Calculated properties

At the DFT (LDA) level, ordered PbGeSe0.5STe1.5 (Cm) (remark: doubtful: the cell and its end members may not have kept one structure) shows an energy of mixing from Pb2Ge2Se3Te3 and Pb2Ge2S3Te3 in the Cm structure of 4.831 meV/atom.